Calculated properties

Formula  Symmetry  System  Method  Result
GaInSeS  P3m1  at 4 GPa  PBE+D3(BJ)  hole mass (harmonic mean over directions) 0.234 m_e
Al<sub>2</sub>GaScLu<sub>4</sub>O<sub>12</sub>  R3  uniaxial strain ε = -1.2% along [1-100]  DFT-PBEsol  energy relative to the unstrained cell 1.183 meV/atom; uniaxial stress, positive in tension -2.759 GPa
AlNb  P-6m2  -  LAK  volume 18 Å³/atom
NaNbWO6  R3  -  DFT-PBE  energy of formation -2.3 eV/atom